First-principles data

At the r²SCAN on r²SCAN+rVV10 geometries level, the reaction Si-O + NH3 → Si-NH2 + H-O of one molecule with one Si-O bond in BPSG dielectric containing three boron and two phosphorus atoms per 14 silicon atoms (represented by Si₂₈B₆P₄O₇₅) (for cleavage of one 1.65 Å bond chosen for its low final-state energy, with attack on Si bound to 4 O and the leaving-group O joining 1 P and 1 Si at 137°) (remark: not checked against measurements; the glass is a bond-switching model) shows a pre-reactive complex energy relative to the separated reactants (free molecule and empty glass) of -0.06 eV.

According to rev-vdW-DF2 on r²SCAN+rVV10 geometries, the reaction Si-O + NH3 → Si-NH2 + H-O of one molecule with one Si-O bond in OSG network (SiCOH) of composition Si₂₂C₂₂O₃₃H₆₆ with as many CH3 groups as silicon atoms (a single typical 1.63 Å bond between the attacked Si (bound to 3 O, 1 C) and the leaving O (bound to 2 Si, bond angle 133°)) (remark: not checked against measurements; the glass is a bond-switching model) has a pre-reactive complex energy relative to the separated reactants (free molecule and empty glass) of -0.06 eV.

According to r²SCAN+rVV10, the reaction Si-Si + NH3 → Si-NH2 + H-Si of one molecule with one Si-Si bond in a-SiC:H with 42 at.% H (modeled as Si₄₀C₄₄H₆₀) (attack at Si bearing 3 C and 1 Si, leaving Si bearing 3 C and 1 Si at 101°, 110° and 119° to the reacting bond, one 2.47 Å bond chosen for low transition-state energy) (remark: not checked against measurements; the glass is a bond-switching model) has a pre-reactive complex energy relative to the separated reactants (free molecule and empty glass) of 0.73 eV.

According to rev-vdW-DF2 on r²SCAN+rVV10 geometries, the reaction Si-O + HBr → Si-Br + H-O of one molecule with one Si-O bond in amorphous Si2N2O (at one 1.63 Å bond picked for a low transition state and for a low product, with the attacked Si bonded to 3 O and 1 N, and the leaving O to 2 Si at an angle of 120° to the bond) (remark: not checked against measurements; a learned potential made the glass) has a pre-reactive complex energy relative to the separated reactants (free molecule and empty glass) of 0.30 eV.

According to rev-vdW-DF2 on r²SCAN+rVV10 geometries, the reaction Zr-O + NH3 → Zr-NH2 + H-O of one molecule with one Zr-O bond in amorphous ZrO2 (at one 2.03 Å bond picked for a low transition state, with the attacked Zr bonded to 7 O, and the leaving O to 3 Zr at angles of 106° and 110° to the bond) (remark: not checked against measurements; a learned potential made the glass; other bonds change too; the search is unsure in glasses with a metal) has a pre-reactive complex energy relative to the separated reactants (free molecule and empty glass) of -0.18 eV.

At the rev-vdW-DF2 on r²SCAN+rVV10 geometries level, the reaction Si-C + H2 → Si-H + H-C of one molecule with one Si-C bond in SiCO glass without hydrogen (carbon content 9 at.%, represented by Si₄₂C₁₀O₆₄) (cleavage of one 2.05 Å bond chosen for a low-lying transition state, between an attacked Si bonded to 2 O and 2 C and a leaving C bonded to 4 Si at 100°, 101° and 113° to the cleaved bond) (remark: not checked against measurements; the glass is a bond-switching model) shows a pre-reactive complex energy relative to the separated reactants (free molecule and empty glass) of -0.14 eV.

At the r²SCAN on r²SCAN+rVV10 geometries level, the reaction Sr-O + H2O → Sr-OH + H-O of one molecule with one Sr-O bond in amorphous SrTiO3 (at one 2.59 Å bond picked as typical, with the attacked Sr bonded to 7 O, and the leaving O to 1 Ti and 3 Sr at angles of 106°, 110° and 118° to the bond) (remark: not checked against measurements; a learned potential made the glass; other bonds change too; the search is unsure in glasses with a metal) shows a pre-reactive complex energy relative to the separated reactants (free molecule and empty glass) of -0.02 eV.

According to rev-vdW-DF2 on r²SCAN+rVV10 geometries, the reaction Ti-O + HF → Ti-F + H-O of one molecule with one Ti-O bond in glassy TiO₂ (one bond selected for low E_TS, r = 1.88 Å, CN(attacked Ti) = 6 O, CN(leaving O) = 3 Ti, θ(Ti–O–Ti) = 94° and 131° relative to the bond) (remark: not checked against measurements; a learned potential made the glass; the search is unsure in glasses with a metal) has a pre-reactive complex energy relative to the separated reactants (free molecule and empty glass) of -0.26 eV.

According to rev-vdW-DF2 on r²SCAN+rVV10 geometries, the reaction Si-O + H2O → Si-OH + H-O of one molecule with one Si-O bond in SiO₂ glass of ordinary density modelled by the bond-switching method (one representative site, d(Si–O) = 1.6 Å, ∠Si–O–Si = 156°, attacked Si bound to 4 O, leaving O to 2 Si) (remark: not checked against measurements; the glass is a bond-switching model) has a pre-reactive complex energy relative to the separated reactants (free molecule and empty glass) of -0.42 eV.

At the rev-vdW-DF2 on r²SCAN+rVV10 geometries level, the reaction Si-N + NH3 → Si-NH2 + H-N of one molecule with one Si-N bond in hydrogenated amorphous silicon carbonitride (SiCN:H) with 21% H (modelled as Si46N32C26H28) (at one 1.84 Å bond picked for a low transition state, with the attacked Si bonded to 1 N and 3 C, and the leaving N to 3 Si at angles of 84° and 132° to the bond) (remark: not checked against measurements; the glass is a bond-switching model; this glass's gap and easiest reactions may be those of defects) shows a pre-reactive complex energy relative to the separated reactants (free molecule and empty glass) of -0.20 eV.

According to r²SCAN on r²SCAN+rVV10 geometries, the reaction Si-N + H2S → Si-SH + H-N of one molecule with one Si-N bond in glassy Si₃N₄ (for one representative 1.74 Å Si–N bond, attacked Si coordinated by 4 N, leaving N by 3 Si, at 109° and 130° to the breaking bond) (remark: not checked against measurements; a learned potential made the glass; other bonds change too) has a pre-reactive complex energy relative to the separated reactants (free molecule and empty glass) of 4.08 eV.

At the r²SCAN+rVV10 level, the reaction Si-H + NH3 → Si-NH2 + H2 of one molecule with one Si-H bond in hydrogenated amorphous silicon carbonitride (a-SiCN:H, 39 at.% H, Si₃₆N₂₂C₂₈H₅₄ cell) (single representative site, d(Si–H) = 1.49 Å, attacked Si coordination: 1 H + 3 C, leaving H coordination: 1 Si) (remark: not checked against measurements; the glass is a bond-switching model) shows a pre-reactive complex energy relative to the separated reactants (free molecule and empty glass) of -0.10 eV.